First-principles data

We ran HSE06-D3(BJ)//r2SCAN+rVV10 on the etch step (*Si)2(*SiH)Si(NH2) + HF(g) + H2O(g) → (*Si)2(*SiH)SiF + H2O(g) + NH3(g) (HF replacing NH2, with H2O as the proton's relay) on (2×1)-reconstructed Si(100) surface with one NH<sub>2</sub>/H pair on every dimer and all NH<sub>2</sub> on the same side of the row (A<sub>cell</sub> = 1.18 nm²) (remark: r2SCAN+rVV10 missed its lab check on barriers) and found that its activation barrier (from the adsorbed state) is 0.61 eV, its transition-state energy (relative to the separated reactants) is -0.72 eV, its reverse barrier (from the adsorbed products) is 0.74 eV and its overall barrier (largest rise from any state to a later one, desorption included) is 0.72 eV.

We ran r2SCAN+rVV10 on the reaction RuO4 → RuO4 (which only trades O with the surface, and is left with no bond to it) on amorphous SiO<sub>2</sub> functionalized with 4.1 Si-CH<sub>3</sub> groups per square nanometer (in-plane cell area 1.45 nm²) (remark: this method missed its lab check on barriers; a lower path may exist; a lower, reacted state exists; may include the release of crowding strain; one patch of a glass that a learned potential made; the saddle may be that of another motion; the slab may have a lower form) and found that its activation barrier (from the adsorbed state) is 2.47 eV.

When the reaction H* + H* → H2(g) (recombinative desorption) at two neighbouring top atoms (Ge-H and Ge-H) on H-terminated Si(111) (in-plane supercell area 1.15 nm²) is calculated with r2SCAN+rVV10 (remark: this method missed its lab check on barriers), the activation barrier is 1.86 eV, the reverse barrier (from the adsorbed products) is 0.12 eV and the overall barrier (largest rise from any state to a later one, desorption included) is 1.86 eV.

When the reaction N-SiH2Cl* + N2H4 → N-SiH2(NHNH2)* + HCl (co-reactant's ligand exchange; following N-H* + SiH2Cl2 → N-SiH2Cl* + HCl; the grafted Si is bonded to one NH of the surface) on β-Si<sub>3</sub>N<sub>4</sub>(0001) substrate with reactive-site densities of 6.0 NH<sub>2</sub>/nm² and 6.0 NH/nm² (in-plane supercell area 1.50 nm²) is calculated with ωB97M-V//r2SCAN+rVV10 with a CCSD(T) cluster correction (remark: r2SCAN+rVV10 missed its lab check on barriers), the activation barrier (from the adsorbed state) is 0.59 eV and the transition-state energy (relative to the separated reactants) is 0.14 eV.